Calculated properties

[DFT (r2SCAN)] gold chromium oxide (Au2CrO2) [P-3m1], (0001) biaxial strain, ε = -0.5% (remark: doubtful: the k-mesh, or the interpolation on it, may be too coarse): magnetic moment = 0.54 μB per atom
[r²SCAN+rVV10] intermetallic Fe5Ga [Cmmm]: magnetic moment = 2.19 μB per atom
[revTPSS] intermetallic W3Mn [Fm-3m]: magnetic moment = 0.32 μB per atom
[DFT-PBEsol] sodium osmium fluoride (NaOsF6) [R-3m]: magnetic moment = 0.38 μB per atom
[HSE12] Mn4ZnS2Te3 [R3m], cell parameters taken from ZnCd4S2Te3: magnetic moment = 2.00 μB per atom
[r²SCAN+rVV10] CuAcSeO6 [P312]: magnetic moment = 0.22 μB per atom
[DFT (r2SCAN)] intermetallic Sc4TiVCo6 [C2/m] (remark: doubtful): magnetic moment = 0.28 μB per atom
[hybrid DFT (HSE06)] intermetallic Cu3CeBi2 [P-3m1]: magnetic moment = 0.19 μB per atom
[MS-PBEl] Sr2FeAgO6 [R-3]: magnetic moment = 0.35 μB per atom
[optPBE-vdW] Hf4CoMg [P4/mmm]: magnetic moment = 0.07 μB per atom
[LDA+U] Mn2Sr2OTe2F2 [I4/mmm]: magnetic moment = 0.00 μB per atom
[rVV10] 1T-VSe2 [P-3m1], +0.8% biaxial strain in the (0001) plane: magnetic moment = 0.28 μB per atom